B3LYP-D4/C-PCM with 12 explicit outer waters gives the monoanion [ZrF(OH)4(H2O)]⁻ in water solution (S = 0 state in an octahedral environment) a mean bond length from Zr to F of 2.060 Å, a mean bond length from Zr to hydroxide of 2.080 Å, a mean bond length from Zr to water of 2.314 Å, a number of hydrogen bonds donated to the outer waters of 5 and a number of hydrogen bonds accepted from the outer waters of 7.